First-principles data

MoMnNb4 in P2/m, No. 10
functional: PET-OMat-S (machine-learned potential)
volume per atom: 16.7 A^3/atom

SnInBr3 in R-3, No. 148
functional: PBEsol
volume per atom: 36.8 A^3/atom